[r²SCAN] Rh2CoMg (P4/mmm): plasma frequency = 4.81 eV, rms Fermi velocity = 4.66 ×10⁵ m/s, resistivity times mean free path = 13.3 ×10⁻¹⁶ Ω m², lowest plasma frequency = 4.11 eV, highest plasma frequency = 5.13 eV, resistivity times mean free path along best axis = 11.4 ×10⁻¹⁶ Ω m²
[r²SCAN] RuMgLa2Sr (P4/mmm): plasma frequency = 2.61 eV, rms Fermi velocity = 3.78 ×10⁵ m/s, resistivity times mean free path = 29.6 ×10⁻¹⁶ Ω m², lowest plasma frequency = 2.61 eV, highest plasma frequency = 2.62 eV, resistivity times mean free path along best axis = 27.5 ×10⁻¹⁶ Ω m²
[r²SCAN] Ni8LaCaB2 (P6/mmm): plasma frequency = 3.00 eV, rms Fermi velocity = 3.80 ×10⁵ m/s, resistivity times mean free path = 21.6 ×10⁻¹⁶ Ω m², lowest plasma frequency = 2.13 eV, highest plasma frequency = 4.24 eV, resistivity times mean free path along best axis = 11.0 ×10⁻¹⁶ Ω m²
[r²SCAN] Pd3Mg2Sb2 (R3m): plasma frequency = 5.23 eV, rms Fermi velocity = 7.12 ×10⁵ m/s, resistivity times mean free path = 13.1 ×10⁻¹⁶ Ω m², lowest plasma frequency = 5.15 eV, highest plasma frequency = 5.27 eV, resistivity times mean free path along best axis = 12.8 ×10⁻¹⁶ Ω m²
[r²SCAN] SnRu5Hf4 (P4/mmm): plasma frequency = 2.83 eV, rms Fermi velocity = 6.28 ×10⁵ m/s, resistivity times mean free path = 41.6 ×10⁻¹⁶ Ω m², lowest plasma frequency = 0.77 eV, highest plasma frequency = 3.42 eV, resistivity times mean free path along best axis = 28.5 ×10⁻¹⁶ Ω m²
[r²SCAN] RhMg11La (C2/m): plasma frequency = 3.70 eV, rms Fermi velocity = 4.79 ×10⁵ m/s, resistivity times mean free path = 18.8 ×10⁻¹⁶ Ω m², lowest plasma frequency = 3.42 eV, highest plasma frequency = 4.04 eV, resistivity times mean free path along best axis = 16.6 ×10⁻¹⁶ Ω m²
[r²SCAN] GaRh5Nb2 (Pbam): plasma frequency = 1.78 eV, rms Fermi velocity = 3.20 ×10⁵ m/s, resistivity times mean free path = 53.0 ×10⁻¹⁶ Ω m², lowest plasma frequency = 1.53 eV, highest plasma frequency = 2.19 eV, resistivity times mean free path along best axis = 35.5 ×10⁻¹⁶ Ω m²
[r²SCAN] Sn2Co (Fm-3m): plasma frequency = 5.38 eV, rms Fermi velocity = 6.07 ×10⁵ m/s, resistivity times mean free path = 10.8 ×10⁻¹⁶ Ω m²
[r2SCAN+rVV10] Bi2AuAgBa2 (P-6m2): plasma frequency = 0.77 eV, rms Fermi velocity = 5.06 ×10⁵ m/s, resistivity times mean free path = 444 ×10⁻¹⁶ Ω m², lowest plasma frequency = 0.39 eV, highest plasma frequency = 0.90 eV, resistivity times mean free path along best axis = 342 ×10⁻¹⁶ Ω m²
[r²SCAN] Ga2CrV5 (I4/mmm): plasma frequency = 2.66 eV, rms Fermi velocity = 2.46 ×10⁵ m/s, resistivity times mean free path = 18.7 ×10⁻¹⁶ Ω m², lowest plasma frequency = 1.40 eV, highest plasma frequency = 3.11 eV, resistivity times mean free path along best axis = 13.7 ×10⁻¹⁶ Ω m²
[r²SCAN] AuAgCa (C2/m): plasma frequency = 4.97 eV, rms Fermi velocity = 8.27 ×10⁵ m/s, resistivity times mean free path = 17.2 ×10⁻¹⁶ Ω m², lowest plasma frequency = 4.29 eV, highest plasma frequency = 5.34 eV, resistivity times mean free path along best axis = 14.5 ×10⁻¹⁶ Ω m²
[r²SCAN] Zn12Ba (I4/mmm): plasma frequency = 5.24 eV, rms Fermi velocity = 8.23 ×10⁵ m/s, resistivity times mean free path = 16.2 ×10⁻¹⁶ Ω m², lowest plasma frequency = 4.40 eV, highest plasma frequency = 6.60 eV, resistivity times mean free path along best axis = 11.2 ×10⁻¹⁶ Ω m²
[r²SCAN] Zn3Mn4Mo2C3 (C2/c): plasma frequency = 0.82 eV, rms Fermi velocity = 1.81 ×10⁵ m/s, resistivity times mean free path = 149 ×10⁻¹⁶ Ω m², lowest plasma frequency = 0.57 eV, highest plasma frequency = 0.97 eV, resistivity times mean free path along best axis = 114 ×10⁻¹⁶ Ω m²
[r²SCAN] Sc2YSe (Cmcm): plasma frequency = 2.30 eV, rms Fermi velocity = 2.77 ×10⁵ m/s, resistivity times mean free path = 27.3 ×10⁻¹⁶ Ω m², lowest plasma frequency = 1.29 eV, highest plasma frequency = 2.90 eV, resistivity times mean free path along best axis = 17.1 ×10⁻¹⁶ Ω m²
[r²SCAN] Sc5Sn2As (I4/mcm): plasma frequency = 2.23 eV, rms Fermi velocity = 2.32 ×10⁵ m/s, resistivity times mean free path = 25.4 ×10⁻¹⁶ Ω m², lowest plasma frequency = 1.75 eV, highest plasma frequency = 2.43 eV, resistivity times mean free path along best axis = 22.7 ×10⁻¹⁶ Ω m²
[r²SCAN] Co2HfSiB (I4mm): plasma frequency = 4.50 eV, rms Fermi velocity = 4.33 ×10⁵ m/s, resistivity times mean free path = 12.3 ×10⁻¹⁶ Ω m², lowest plasma frequency = 3.76 eV, highest plasma frequency = 5.71 eV, resistivity times mean free path along best axis = 8.65 ×10⁻¹⁶ Ω m²
[r²SCAN] AlPt12Mg3 (P4/mmm): plasma frequency = 5.20 eV, rms Fermi velocity = 4.36 ×10⁵ m/s, resistivity times mean free path = 8.74 ×10⁻¹⁶ Ω m², lowest plasma frequency = 4.45 eV, highest plasma frequency = 5.54 eV, resistivity times mean free path along best axis = 7.75 ×10⁻¹⁶ Ω m²
[r²SCAN] Sr5Ni2 (C2/c): plasma frequency = 1.93 eV, rms Fermi velocity = 2.89 ×10⁵ m/s, resistivity times mean free path = 40.3 ×10⁻¹⁶ Ω m², lowest plasma frequency = 1.64 eV, highest plasma frequency = 2.09 eV, resistivity times mean free path along best axis = 35.2 ×10⁻¹⁶ Ω m²
[r²SCAN] Al7Au2Sr3 (R-3m): plasma frequency = 4.48 eV, rms Fermi velocity = 6.30 ×10⁵ m/s, resistivity times mean free path = 16.6 ×10⁻¹⁶ Ω m², lowest plasma frequency = 3.69 eV, highest plasma frequency = 4.83 eV, resistivity times mean free path along best axis = 14.8 ×10⁻¹⁶ Ω m²
[r²SCAN] Au2PdGe4 (P2/m): plasma frequency = 5.16 eV, rms Fermi velocity = 7.65 ×10⁵ m/s, resistivity times mean free path = 15.0 ×10⁻¹⁶ Ω m², lowest plasma frequency = 4.09 eV, highest plasma frequency = 5.79 eV, resistivity times mean free path along best axis = 12.0 ×10⁻¹⁶ Ω m²
[r²SCAN] MoW6 (R-3): plasma frequency = 7.01 eV, rms Fermi velocity = 8.63 ×10⁵ m/s, resistivity times mean free path = 9.10 ×10⁻¹⁶ Ω m², lowest plasma frequency = 6.89 eV, highest plasma frequency = 7.23 eV, resistivity times mean free path along best axis = 8.64 ×10⁻¹⁶ Ω m²
[r²SCAN] Zn3Au6Ag (P21/m): plasma frequency = 7.13 eV, rms Fermi velocity = 11.2 ×10⁵ m/s, resistivity times mean free path = 11.3 ×10⁻¹⁶ Ω m², lowest plasma frequency = 6.74 eV, highest plasma frequency = 7.55 eV, resistivity times mean free path along best axis = 10.2 ×10⁻¹⁶ Ω m²
[r²SCAN] Al2RhMg3Y3 (P-62m): plasma frequency = 3.30 eV, rms Fermi velocity = 3.37 ×10⁵ m/s, resistivity times mean free path = 16.7 ×10⁻¹⁶ Ω m², lowest plasma frequency = 3.07 eV, highest plasma frequency = 3.73 eV, resistivity times mean free path along best axis = 12.9 ×10⁻¹⁶ Ω m²
[r²SCAN] GaAu2LaGe (P4/nmm): plasma frequency = 4.90 eV, rms Fermi velocity = 7.39 ×10⁵ m/s, resistivity times mean free path = 16.3 ×10⁻¹⁶ Ω m², lowest plasma frequency = 4.31 eV, highest plasma frequency = 5.17 eV, resistivity times mean free path along best axis = 14.5 ×10⁻¹⁶ Ω m²
[r²SCAN] WMo4 (C2/m): plasma frequency = 7.89 eV, rms Fermi velocity = 8.60 ×10⁵ m/s, resistivity times mean free path = 7.19 ×10⁻¹⁶ Ω m², lowest plasma frequency = 7.62 eV, highest plasma frequency = 8.15 eV, resistivity times mean free path along best axis = 6.64 ×10⁻¹⁶ Ω m²
[r²SCAN] Zn4RhZr (F-43m): plasma frequency = 1.75 eV, rms Fermi velocity = 1.25 ×10⁵ m/s, resistivity times mean free path = 21.6 ×10⁻¹⁶ Ω m², spin polarisation of current = 100 %
[r2SCAN+rVV10] Ag3Br4 (I41/amd): plasma frequency = 1.92 eV, rms Fermi velocity = 2.33 ×10⁵ m/s, resistivity times mean free path = 32.0 ×10⁻¹⁶ Ω m², lowest plasma frequency = 0.49 eV, highest plasma frequency = 2.33 eV, resistivity times mean free path along best axis = 21.9 ×10⁻¹⁶ Ω m²
[r²SCAN] TmPt3 (Pm-3m): plasma frequency = 4.98 eV, rms Fermi velocity = 4.56 ×10⁵ m/s, resistivity times mean free path = 10.5 ×10⁻¹⁶ Ω m²
[r²SCAN] Zn2AuAg2 (Immm): plasma frequency = 7.81 eV, rms Fermi velocity = 12.4 ×10⁵ m/s, resistivity times mean free path = 10.4 ×10⁻¹⁶ Ω m², lowest plasma frequency = 6.94 eV, highest plasma frequency = 8.25 eV, resistivity times mean free path along best axis = 9.58 ×10⁻¹⁶ Ω m²
[r²SCAN] Ge14Si17P (Pm): plasma frequency = 1.66 eV, rms Fermi velocity = 4.65 ×10⁵ m/s, resistivity times mean free path = 96.9 ×10⁻¹⁶ Ω m², lowest plasma frequency = 0.61 eV, highest plasma frequency = 2.42 eV, resistivity times mean free path along best axis = 58.0 ×10⁻¹⁶ Ω m²
[r²SCAN] CoMn2V8 (C2/m): plasma frequency = 3.81 eV, rms Fermi velocity = 3.23 ×10⁵ m/s, resistivity times mean free path = 12.4 ×10⁻¹⁶ Ω m², lowest plasma frequency = 3.52 eV, highest plasma frequency = 4.16 eV, resistivity times mean free path along best axis = 10.8 ×10⁻¹⁶ Ω m²
[r²SCAN] Ga9Rh2Sr (P6/mmm): plasma frequency = 3.33 eV, rms Fermi velocity = 7.56 ×10⁵ m/s, resistivity times mean free path = 34.2 ×10⁻¹⁶ Ω m², lowest plasma frequency = 3.10 eV, highest plasma frequency = 3.75 eV, resistivity times mean free path along best axis = 27.7 ×10⁻¹⁶ Ω m²